We ran rSCAN on In<sub>2</sub>N<sub>3</sub>O<sub>6</sub>Tl [C2] and found that its atomic volume is 15.8 Å^3/atom.
When CdHg<sub>6</sub>S<sub>2</sub>SeTe<sub>4</sub> [Cm] is calculated with r2SCAN+D3(BJ)-ATM+SOC (remark: doubtful: it includes the strain energy of another functional's geometry), the E<sub>form</sub> is -0.29 eV atom⁻¹.
We ran hybrid DFT (HSE06) on C<sub>3</sub>NbTaW<sub>2</sub> [R3m] and found that its density of states N(E) averaged over approximately E<sub>F</sub> ± 0.4 eV is 0.372 states/eV per atom.
We ran r2SCAN+rVV10 on Co replacing Cu (6-fold site) in CaCu<sub>4</sub>P<sub>2</sub> [R-3m] (1 out of 16) and found that its density of states N(E) averaged over approximately E<sub>F</sub> ± 0.4 eV is 0.275 states/eV per atom.
We ran HSE06+D3(BJ) on Sn substituting for Bi in Pt2BiSe3 [R-3m] (1 in 4) and found that its density of states N(E) averaged over approximately E<sub>F</sub> ± 0.4 eV is 0.335 states/eV per atom.
When AuPd<sub>5</sub>(010) surface [C2/m] (film thickness 12.4 Å) is calculated with HSE12s, the calculated energy gap is 0.00 eV.
We ran hybrid DFT (HSE06) on a neutral vacant Pt site (5-fold site) in Al<sub>4</sub>AuLa<sub>2</sub>Pt<sub>3</sub> [P-4m2] (40-atom cell, chemical potentials of the pure elements) (remark: doubtful: it includes the strain energy of another functional's geometry) and found that its E<sub>f</sub> is 3.36 eV.
When Pd<sub>2</sub>Pt<sub>8</sub>Rh(100) surface [C2/m] (film thickness 13.6 Å) is calculated with DFT (LDA) (remark: doubtful: it includes the strain energy of another functional's geometry), the surface energy γ is 2.37 J/m².